First-principles data

DFT-PBEsol gives the neutral point defect Vac_Ge in MgRuIrGe (F-43m) (32-atom supercell) a density of states within about 0.4 eV of the Fermi level of 0.702 states/eV per atom. DFT-HSE06 predicts that the point defect P_N (site 2 of 2) in orthorhombic MgGeN₂ (1 of 16 replaced) has a lattice constant a of 5.602 Å, a lattice constant b of 6.677 Å, a lattice constant c of 5.221 Å, a mean distance from the doped site to its 4 nearest neighbours of 2.306 Å and a change in volume per atom of 4.341 %.